{"formula": "tetragonal (P42/nmc) Hf0.5Zr0.5O2 with Ce on 12.5% of the cation sites", "case": "clamped to the polar phase's (111) plane at -2% biaxial strain, in its own lowest orientation, one quasi-random Hf14Zr14Ce4O64 cell", "xc": "PBEsol", "remark": "not checked against measurements; the tetragonal cell is distorted, and is tetragonal only on average", "direction-averaged optical permittivity": 5.64}